Task: estimate the optB88-vdW result for tetragonal Ga4C2SSe (I-4, no. 82) (in the Al4C2SSe lattice).
Answer: hole effective mass mh* harmonically averaged over directions 0.296 m₀

Task: estimate the SG4 result for hexagonal TaW3S8 (P-6m2, no. 187) (remark: doubtful: it includes the strain energy of another functional's geometry).
Answer: heat of formation -0.91 eV per atom

Task: estimate the r²SCAN result for orthorhombic VTe2 (Pnnm, no. 58) (remark: not the ground state).
Answer: magnetic moment per atom 0.00 Bohr magnetons per atom

Q: What does PET-OMat-S+D3(BJ) (machine-learned potential) give for orthorhombic HfCdTlKS4 (I222, no. 23)?
A: The mean atomic volume is 24.8 A^3/atom.

Q: What does r²SCAN give for tetragonal SnCoMn (I4mm, no. 107) (remark: without LO-TO splitting)?
A: The top zone-centre optical mode is 242 cm⁻¹.

Task: estimate the CHGNet 0.3.0 (machine-learned potential) result for tetragonal In5CN4 (I4/m, no. 87) (biaxially strained by +2.25% in the (110) plane, cell otherwise fixed).
Answer: strain energy 6.511 meV per atom and mean in-plane stress σ∥ (positive = tensile) 2.349 GPa

Task: estimate the PBEsol result for rhombohedral CsLaSeTe (R3m, no. 160).
Answer: CBM effective mass 0.54 m₀

Task: estimate the SevenNet-0 (machine-learned potential) result for MnFePdNi (P2/m) (remark: not the ground state).
Answer: mean atomic volume 13.0 A^3/atom

Q: What does TASK give for tetragonal TiAl2BaO6 (P4/mmm, no. 123)?
A: The CBM effective mass is 1.26 m₀.

Task: estimate the r²SCAN result for MgBe2Zn3Te6 (P3m1) (remark: doubtful).
Answer: CBM effective mass 0.41 m₀

Q: What does PET-OMat-S (machine-learned potential) give for trigonal RuCoFeGe (P3m1, no. 156) (P3m1 configuration, 67% heteroatomic pairs)?
A: The relative energy vs. the P3m1 ordering with 33% heteroatomic pairs is 3.391 meV per atom.

Task: estimate the HSE12s result for hexagonal AuCaAs (P-6m2, no. 187) (uniaxially strained by +2.4% along [1-100]).
Answer: N(E) within ~0.2 eV of EF 0.178 states/eV per atom and average vF 5.230 10⁵ m/s

Q: What does HISS give for triclinic C18H16N2O4 (P-1, no. 2) (under 1.5 GPa) (remark: doubtful)?
A: The CBM effective mass is 2.62 m₀.

Task: estimate the LDA result for monoclinic Zr3CaSrO8 (Cm, no. 8) (remark: doubtful: it includes the strain energy of another functional's geometry).
Answer: heat of formation -3.72 eV per atom

Q: What does r2SCAN-L give for tetragonal Cd4HgSe5 (I-4, no. 82)?
A: The mean atomic volume is 29.5 A^3/atom.

Q: What does PBEsol give for tetragonal Pt6FeW (P4/mmm, no. 123)?
A: The isotropic aggregate VP is 4.635 km s⁻¹, the transverse acoustic velocity vT in polycrystalline form is 2.357 km s⁻¹ and the Debye temperature ΘD from the average sound velocity is 321.0 K.